Calculated properties

indium gallium aluminum arsenide InGaAl₅As₇ [Cm], -1% uniaxial strain along [010] / GFN1-xTB (tight binding) / strain energy per atom 0.467 meV/atom / σ (uniaxial, tension positive) -0.685 GPa
RbSbF6 [R-3] / r2SCAN / formation enthalpy -2.79 eV atom⁻¹
β-BiI, +2.25% uniaxial strain along [100] / PBE+D3(BJ) / strain energy per atom 0.850 meV/atom / σ (uniaxial, tension positive) 0.311 GPa
Sn2SSe3 [P-3m1], +0.5% biaxial strain in the (0001) plane / PBE+D3(BJ) / volume 24.9 Å^3/atom
MnHgSSe [P3m1] / MACE-MPA-0 (machine-learned potential) / formation enthalpy -0.31 eV atom⁻¹
W₂SSe₃ [P3̄m1] / PBE+D3(BJ) / relative energy vs. P3m1 ordering 1.133 meV/atom
SiSn [Cm], +0.75% uniaxial strain along [010] / PBE / volume 27.6 Å^3/atom
Y2TaNbO8 [C2] / PBEsol / harmonic mean of the directional hole effective masses 1.808 m_e